DFT results

r2SCAN+rVV10//rev-vdW-DF2 run on SiH3Br adsorbed on Si/Ti-terminated C54-TiSi2(131) (axes a < b < c) (remark: the same calculation in rev-vdW-DF2 missed its lab check on binding energies; some starts fell apart, so it may be short-lived) finished: adsorption free energy in the harmonic approximation at 200 °C and 10 Pa = -0.49 eV, adsorption free energy in the harmonic approximation at 300 °C and 10 Pa = -0.24 eV, adsorption free energy in the harmonic approximation at 400 °C and 10 Pa = 0.00 eV
LDA on r2SCAN+rVV10 geometries run on 7-cation-layer free-standing (0001) slab of hexagonal wurtzite GaN (P63mc), 2×2 periodicity with 3 × (OH⁻ on the positive-polarization face + H⁺ on the negative-polarization face), In_Ga doping of 1 per 35 Å² cell in the outermost cation layer at the negative-polarization face (remark: not checked against measurements) finished: solution energy (taking up wurtzite InN and giving off wurtzite GaN) = 0.367 eV per In
HSE06 at r2SCAN's lattice run on w-AlN, Ti–Be complex (Ti_Al–Be_Al), charge +1, Cs symmetry, atom: the defect's Be, with 3 N as neighbours finished: ω_E (stiffest axis, all other atoms clamped) = 690 1/cm
PBEsol on HSE06 geometries run on 4H-SiC, Ag atom occupying a Si lattice site, 4H polytype, charge +1, spin 1, on the hexagonal site of Si, about C1 symmetry, nucleus: C with 4 Si at 1.87 to 1.89 Å, 2.9 Å from the atom with the most spin finished: isotropic ¹³C hyperfine coupling constant = 6.17 MHz, dipolar ¹³C hyperfine coupling constant T (A∥ = a_iso + 2T) = 2.49 MHz, N↑ − N↓ in the atom's Voronoi cell = 0.045 electrons
RPBE on r2SCAN geometries run on TiB2 (No. 191), vacancy-mediated migration of Re, Ti-site substitutional–vacancy pair, vacancy also on the Ti site (remark: not checked against measurements; may not be converged with the cell's size) finished: E_b(solute–vacancy), with E_b > 0 for attraction = 0.77 eV
RPBE run on CoSi2 (No. 225), fluorine displaced off-center from the cobalt lattice site (remark: not checked against measurements) finished: defect formation energy relative to the lowest-energy F site at the Co-rich limit where a native defect becomes spontaneous = 0.23 eV
r2SCAN+rVV10 run on amorphous phase of Ga2O3, reaction Ga-O + H2S → Ga-SH + H-O of one molecule with one Ga-O bond, in the product state for one representative 2.01 Å Ga–O bond, attacked Ga initially coordinated by 6 O, leaving O by 3 Ga at 107° and 131° to that bond (remark: a learned potential made the glass; other bonds change too) finished: interatomic distance from the attacked Ga center to the leaving-group O = 3.54 angstrom, Ga–S distance (attacked atom to the molecule's S) = 2.28 angstrom, distance between the S of the molecule and the transferred H = 2.67 angstrom, d(O_leaving–H_transferred) = 0.97 angstrom
DD-PBE0 on HSE06 geometries run on monoclinic HfO2 (No. 14), W–Ca complex (W_Hf–Ca_Hf), charge +1, spin 1/2, about C1 symmetry, nucleus: O with 2 Hf at 2.09 to 2.22 Å and 1 Ca at 2.27 Å, with the most spin (remark: this charge is never the stable one) finished: ¹⁷O A_iso = -40.9 MHz, anisotropic part b of the ¹⁷O hyperfine interaction (A∥ = a_iso + 2b) = -122 MHz, ¹⁷O quadrupole coupling constant = -14.8 MHz, N↑ − N↓ in the atom's Voronoi cell = 0.828 electrons